NaK2I3 in P-3m1
functional: vdW-DF2
hole mass (harmonic mean over directions): 1.020 m_e
shear modulus (Hill average): 6.96 GPa
Young's modulus (Hill average): 17.89 GPa
elastic constant C11: 21.60 GPa
elastic constant C12: 8.78 GPa

Hf2ZrS2Se4 in C2/m
functional: optB88-vdW
hole mass (harmonic mean over directions): 0.374 m_e

FrLiCdTeSe in C2221
functional: DFT-PBEsol
hole mass (harmonic mean over directions): 0.409 m_e
shear modulus (Hill average): 11.58 GPa
Young's modulus (Hill average): 29.54 GPa
Poisson's ratio (Hill average): 0.276
longitudinal speed of sound in a polycrystal: 2.519 km/s

RbCdIrI3BrCl2 in P1
functional: DFT-PBEsol
hole mass (harmonic mean over directions): 1.772 m_e
shear modulus (Hill average): 4.02 GPa
Young's modulus (Hill average): 10.99 GPa
highest zone-centre vibration of the computed cell: 318.1 cm⁻¹
energy of mixing from RbCdIrBr4Cl2 and RbCdIrI4Cl2 in the C2 structure: 0.054 meV/atom
Poisson's ratio (Hill average): 0.368

OsBiSb in Pmn21
functional: DFT (r2SCAN)
hole mass (harmonic mean over directions): 0.412 m_e

MgZn3S3Te in P3m1
functional: DFT-PBEsol
hole mass (harmonic mean over directions): 0.288 m_e
shear modulus (Hill average): 25.31 GPa
Young's modulus (Hill average): 66.95 GPa
elastic constant C11: 99.62 GPa
elastic constant C12: 47.65 GPa

YPb2BiO6 in C2/m
functional: DFT (r2SCAN)
hole mass (harmonic mean over directions): 1.515 m_e

Na2N3I in P4/mbm
functional: DFT-PBEsol
remark: doubtful
hole mass (harmonic mean over directions): 0.758 m_e

Ga4Se3S5 in P1
functional: DFT (LDA)
hole mass (harmonic mean over directions): 1.268 m_e

Cd4SSeTe2 in P3m1
functional: rSCAN
hole mass (harmonic mean over directions): 0.251 m_e

ScGaIn2S6 in Pm
functional: DFT (r2SCAN)
hole mass (harmonic mean over directions): 0.861 m_e
shear modulus (Hill average): 17.21 GPa
Young's modulus (Hill average): 44.52 GPa
Poisson's ratio (Hill average): 0.293
longitudinal speed of sound in a polycrystal: 4.029 km/s

HfSn2SiO8 in I-4m2
functional: rMGGAC
hole mass (harmonic mean over directions): 3.206 m_e

Ga6N5As in P31m
functional: DFT (LDA)
hole mass (harmonic mean over directions): 0.351 m_e

Zr2TiS3Se3 in P3m1
functional: rVV10
remark: doubtful: the gap is so narrow that the bands may be inverted
hole mass (harmonic mean over directions): 0.187 m_e

BaSrGa4O8 in F-43m
functional: DFT (r2SCAN)
hole mass (harmonic mean over directions): 2.193 m_e
highest zone-centre vibration of the computed cell: 730.9 cm⁻¹

CsBe4As3 in P4/mmm
functional: SCAN+rVV10
hole mass (harmonic mean over directions): 0.270 m_e